Computed values

Compound	Symmetry	Functional	Energy separation between the two highest valence bands [eV]
wurtzite zinc monosulfide	-	r2SCAN	0.00
monoclinic AlAgP2O7	P21/c	r2SCAN	0.00
rhombohedral GaInO3	R-3	r2SCAN	0.03
trigonal YPbNaBr6	P-31c	r2SCAN+rVV10	0.27
tetragonal SnRbBr2Cl	I4/mcm	r2SCAN+rVV10	2.79
monoclinic YLiCsCl5	C2/c	r2SCAN+rVV10	0.00
C12H11NO3	P-1	r2SCAN+rVV10	0.12
triclinic Ge2S5	P-1	r2SCAN+rVV10	0.08